First-principles data

When Pb3SnGe2P6 (P31m) is calculated with PBE+D3(BJ) (remark: doubtful: the cell and its end members may not have kept one structure), the mixing energy relative to PbSnP2 and PbGeP2 in the P3m1 structure is -4.291 meV per atom.